Computed values

corundum (Al2O3), complex formed by the aluminum vacancy and aluminum-site carbon (V_Al–C_Al), charge -2, atom: C with 3 O at 1.29 Å, part of the defect / r²SCAN ΔSCF (remark: such values missed their lab check; less sure, as charge may have moved towards the hole) / C 1s core-level shift with respect to C_Al in the +1 charge state -0.94 eV / core-hole screening contribution to the C 1s binding-energy shift with respect to substitutional C_Al with charge +1 0.11 eV
pristine W(110), C atom (in CH3O2S; bonded to 3 H and S) of reacted MeSO3H (split into CH3O2S (on W) and OH (on W)), coverage 0.88 per nm² / RPBE ΔSCF on r²SCAN+rVV10 geometries (remark: not checked against measurements; other products may be lower) / core-level C 1s binding-energy shift (relative to C bonded to 3 H and S in gaseous MeSO3H, after adding the adsorbate-free surface's work function) -2.15 eV
Mo(110), with half a layer of O in threefold hollows (2×1), C atom (bonded to 3 H and Al; one of 2 alike) of intact adsorbed AlMe2Cl, coverage 0.89 per nm² / PBEsol ΔSCF on r²SCAN+rVV10 geometries (remark: not checked against measurements; at best metastable, as a reacted form is lower) / C 1s XPS chemical shift vs. gas-phase Al(CH3)2Cl (its C bonded to 3 H and Al), corrected by adding the work function of the surface without the adsorbate -1.46 eV
amorphous InGaZnO4 with 6.9 OH per nm², C atom (in C6H17N2OZr; bonded to 3 H and C; one of 2 alike) of the adsorbed product of the step O-Zr(NEtMe)3* + H2O → O-Zr(NEtMe)2(OH)* + HNEtMe (earlier: Zr(NEtMe)4 binds at O-H and loses NEtMe as HNEtMe), coverage 0.86 per nm² / PBEsol ΔSCF on r²SCAN+rVV10 geometries (remark: not checked against measurements; one small patch, and a learned potential made the glass; the surface is metastable, as it has a lower form; the product may have lower forms) / core-level C 1s binding-energy shift (relative to C bonded to 3 H and C in gaseous Zr(NEtMe)4) -0.49 eV
clean (0001) surface of hexagonal La2O3, C atom (in C2H3O2; bonded to 2 O and C, and to La of the surface) of reacted acetic acid (split into C2H3O2 (on La) and H (on O)), coverage 0.83 per nm² / PBEsol ΔSCF on r²SCAN+rVV10 geometries (remark: not checked against measurements; other products may be lower; a little less sure, as it converged slowly) / ΔBE(C 1s) vs. C bonded to 2 O and C in AcOH(g) -2.05 eV
a-SiO2 (4.1 Si-CH3/nm²), C atom (in C4F5; bonded to 3 C) of reacted hexafluorobutadiene (split into C5H3F5 (with CH3 from the slab, with no bond to the surface) and F (on Si)), coverage 0.69 per nm² / HSE06 ΔSCF on r²SCAN+rVV10 geometries (remark: not checked against measurements; one small patch, and a learned potential made the glass; other products may be lower) / core-level C 1s binding-energy shift (relative to C bonded to 2 C and F in gaseous C4F6) -2.74 eV
pristine Co(0001), C atom (in C5H5Mg; bonded to H, 2 C and Mg; one of 5 alike) of reacted MgCp2 (split into C5H5Mg (on Co) and C5H5 (on Co)), coverage 1.19 per nm² / r²SCAN ΔSCF on r²SCAN+rVV10 geometries (remark: not checked against measurements; other products may be lower; the hole is probably overscreened in this small cell; a charge-transfer final state, so the main line may lie higher) / core-level C 1s binding-energy shift (relative to C bonded to H, 2 C and Mg in gaseous MgCp2, after adding the adsorbate-free surface's work function) -0.39 eV / final-state (screening) part of the C 1s shift (relative to C bonded to H, 2 C and Mg in gaseous MgCp2, after adding the adsorbate-free surface's work function) -1.51 eV
hydroxyl-covered monoclinic HfO2(-111) with OH densities of 2.3 nm⁻² (terminal) and 2.3 nm⁻² (bridging), C atom (bonded to H, N and C, and to Hf of the surface) of intact adsorbed pyrrole, coverage 0.76 per nm² / HSE06 ΔSCF on r²SCAN+rVV10 geometries (remark: not checked against measurements) / core-level C 1s binding-energy shift (relative to C bonded to H, N and C in gaseous pyrrole) -0.60 eV